Computed values

[r²SCAN] Al2W3N6(0001) (P6322, no. 182) (remark: may be polar): surface energy γ = 2.4 J/m²
[r²SCAN] TlSc23Se24S24 (P1, no. 1): mean atomic volume = 22 A^3/atom
[the study of a defect in DD-RSH-CAM (with r2SCAN's lattice and size correction)] BaHfSi3O9 (P-6c2), interstitial H: depth of the defect donor level below the conduction band edge (DD-RSH-CAM functional) = 2.83 eV, defect acceptor level above the VBM (DD-RSH-CAM) = 5.89 eV, depth of the deepest CTL from the closest band edge (DD-RSH-CAM functional) = 2.83 eV, formation energy of interstitial H⁺ with the Fermi level at the valence band maximum (DD-RSH-CAM, H2 gas reference) = -3.86 eV
[HSE06] Rb13Ag2P5 (Cmcm, no. 63): computed min. direct gap = 0.99 eV, computed SOC-corrected band gap = 0.75 eV
[r2SCAN+rVV10] HgZnBeTe3 (Imm2, no. 44): computed band-gap energy = 1.3 eV
[r2SCAN+rVV10] K2NaZn4InF12 (Imm2, no. 44): formation energy ΔE_cp relative to the most competing phases = 35 meV/atom
[r²SCAN] CoNi3Pt2 (C2/m): ρ = 13.83 g/cc, formation energy ΔE_cp relative to the most competing phases = 93 meV/atom, atomization energy per atom = 5.03 eV/atom, DOS(E_F) = 0.90 per eV per atom
[r²SCAN] Cd2Zn2PSeSBr (Pc): bulk modulus B = 52 GPa
[r²SCAN] V2Sb (I4/mmm, no. 139) (remark: the magnetic order is undecided): highest magnetic moment on any atom = 1.36 Bohr magnetons, magnetization = 0.00 T, absolute value of the spin polarization at E_F = 0.00 %
[PBEsol] TiReB3(1 7 0) (Cmcm, no. 63): WF = 4.7 eV
[r2SCAN+rVV10] DyAl2Si2 (P-3m1, no. 164) (remark: 4f levels left out): computed band-gap energy = 0.0 eV
[r²SCAN] Ba2NiGe2 (C2/m): mean atomic volume = 27 A^3/atom
[r²SCAN] Hf4PdAu (Cmmm, no. 65): net magnetic moment μ = 0.0 Bohr magnetons per atom
[r2SCAN+rVV10] K2Ba9Sn3O4 (Cmmm), (001) surface: surface energy γ = 0.6 J/m²
[r2SCAN+rVV10] ordered InSe0.5S0.5(10-14) (P3m1, no. 156) (remark: perhaps lowered by a distortion): surface energy γ = 0.2 J/m²
[r²SCAN] LiHf2Ti4C3S6 (C2/m, no. 12): bulk modulus B = 65 GPa
[r2SCAN+rVV10] Sn31MoSe32 (Cm): E_form = -0.4 eV/atom
[r²SCAN] YRh2(10-11) (P63/mmc, no. 194): surface energy γ = 1.9 J/m²
[r²SCAN] lead metavanadate (PbV2O6) (C2/c, no. 15): ρ = 4.97 g/cc, formation energy ΔE_cp relative to the most competing phases = 17 meV/atom, atomization energy per atom = 5.53 eV/atom; vs measured: PbV2O6 (Pnma): density = 5.88 g/cm³
[r²SCAN] WReAl2B2 (Amm2, no. 38): modulus of rigidity = 140 GPa, Young's modulus = 354 GPa
[r²SCAN] CrMoN2 (P63/mmc), neutral N vacancy, N-rich: E_f = 1.1 eV
[r²SCAN] CdGa15As15Po(3 1 0) (Cm, no. 8): surface energy γ = 0.5 J/m²
[r²SCAN] NiZr7Te14 (P3, no. 143): mean atomic volume = 32 A^3/atom
[r²SCAN] Ni6OsPt8Zn (I4/mmm, no. 139): net magnetic moment μ = 0.4 Bohr magnetons per atom